Calculated properties

With r2SCAN, we obtain for trigonal Mg2HfTa6O11(01-11) surface in P-3m1, trigonal a surface energy of 1.61 J/m².
With PBE, we obtain for orthorhombic LaRe4Si2(010) surface in Cmmm, orthorhombic a surface energy of 1.40 J/m².
With r2SCAN+rVV10, we obtain for V2CP MAX phase(0001) surface a surface energy of 2.40 J/m².
Calculations on orthorhombic YCl3(021) surface in Cmcm, orthorhombic with r2SCAN+D4 yield a surface energy of 0.18 J/m².
With r2SCAN+rVV10, we obtain for trigonal LiAlPH(01-11) surface in P3m1, trigonal (remark: may be polar) a surface energy of 0.82 J/m².
With r2SCAN, we obtain for trigonal Ca4Co2Al4Si9(0001) surface in P-3m1, trigonal (no spin) a surface energy of 1.25 J/m².
With PBE, we obtain for the (10-12) surface of ThRh2 in P63/mmc a surface energy of 1.33 J/m².
Calculations on orthorhombic RuB2(110) surface with r2SCAN+rVV10 yield a surface energy of 2.52 J/m².
Calculations on orthorhombic LaCoSi2(061) surface in Cmcm, orthorhombic with r2SCAN yield a surface energy of 1.39 J/m².
With r2SCAN, we obtain for tetragonal UZrSi(001) surface in P4/nmm, tetragonal a surface energy of 1.73 J/m².
With PBE, we obtain for the (10-10) surface of LaRu3Si2 in P6/mmm a surface energy of 1.84 J/m².
Calculations on the (001) surface of SrPdP in P21/c with r2SCAN yield a surface energy of 0.76 J/m².
With PBE, we obtain for hexagonal CaCuSb(10-13) surface in P6_3/mmc, hexagonal a surface energy of 0.78 J/m².
Calculations on fcc Pa(331) surface with r2SCAN yield a surface energy of 1.78 J/m².
With PBE, we obtain for tetragonal LaFeSi(001) surface in P4/nmm, tetragonal (no spin) a surface energy of 0.37 J/m².
With r2SCAN, we obtain for tetragonal Pd8P(001) surface in P4/nmm, tetragonal (another cut) a surface energy of 1.58 J/m².
Calculations on hexagonal MoB2P4(20-21) surface in P6_3/mmc, hexagonal with r2SCAN yield a surface energy of 1.74 J/m².
Calculations on α-LiMgP(111) surface with r2SCAN+rVV10 (remark: may be polar) yield a surface energy of 0.91 J/m².
Calculations on the (110) surface of YbRh in Pm-3m with r2SCAN+rVV10 yield a surface energy of 1.65 J/m².
With r2SCAN+rVV10, we obtain for hexagonal KZnP(0001) surface in P6_3/mmc, hexagonal a surface energy of 0.62 J/m².
With r2SCAN+rVV10, we obtain for the (2-1-16) surface of AgTi2NbS6 in R-3 a surface energy of 0.48 J/m².
With r2SCAN, we obtain for orthorhombic Ba2Pd2Al(011) surface in Fdd2, orthorhombic a surface energy of 0.65 J/m².
With r2SCAN+rVV10, we obtain for orthorhombic Ba3TiTe5(010) surface in Imm2, orthorhombic a surface energy of 0.47 J/m².
Calculations on orthorhombic BaMgPt(001) surface in Pnma, orthorhombic with r2SCAN yield a surface energy of 0.61 J/m².